Computed values

C on O's site near the interface of amorphous Al2O3 on amorphous In3GaZn2O8, 0.3 Å into the amorphous Al2O3 from interface 1 | TASK (remark: one site in one model; one charge is only metastable; includes a wider rearrangement of the stack; the same calculation in HSE06 missed its lab check) | transition level above valence band of amorphous In3GaZn2O8 (+4/+3) 3.33 eV | transition level above valence band of amorphous In3GaZn2O8 (+2/+1) 2.92 eV
interstitial In near the interface of amorphous HfO2 on amorphous In3GaZn2O8, 0.5 Å into the amorphous HfO2 from interface 1, bonded to 5 O at charge +3, bonded to 5 O + 1 Zn at charge +1 | HSE06 (remark: one site in one model; one charge is only metastable; includes a wider rearrangement of the stack; the defect moves or rebonds away from this site; this method missed its lab check) | transition level above valence band of amorphous In3GaZn2O8 (+3/+2) 3.26 eV | transition level below conduction band of amorphous In3GaZn2O8 (+3/+2) -1.00 eV | transition level above valence band of amorphous HfO2 (+3/+2) 3.68 eV | transition level below conduction band of amorphous HfO2 (+3/+2) 1.87 eV